Formula	Symmetry	System	Method	Remark	Result
Zr2CrAg	P4/mmm, No. 123	-	PBEsol	-	atomic volume 17.9 A^3/atom
NbNi3	Pmmn, No. 59	-2% uniaxial strain along [100]	HSE06	-	DOS within ~0.2 eV of EF 0.395 states/eV per atom; strain energy Es 4.857 meV per atom; applied uniaxial stress (σ > 0 for tension) -6.264 GPa
Rh4CuAl5	P4/mmm	+1.2% biaxial strain in the (001) plane	HSE06	doubtful	DOS within ~0.2 eV of EF 0.160 states/eV per atom
BaOsF6	R-3m, No. 166	-	PBEsol	-	G_VRH 12.32 GPa; Hill-averaged Young's modulus 34.41 GPa; elastic stiffness constant C11 77.34 GPa; elastic stiffness constant C12 45.31 GPa; elastic stiffness constant C13 38.41 GPa; elastic stiffness constant C33 97.73 GPa